| Formula | Symmetry | Functional | Softest optical mode frequency at q = 0 (negative if unstable) [cm⁻¹] |
|---|---|---|---|
| HgMgSeTe | #160 | DFT-PBEsol | 29.70 |
| KScNb₂O₆ | #123 | DFT-PBE | -160.4 |